compound; symmetry; theory; remark; E − E_hcp [meV/atom]
Ti; Im-3m; RPBE; doubtful: it includes the strain energy of another functional's geometry; 119.5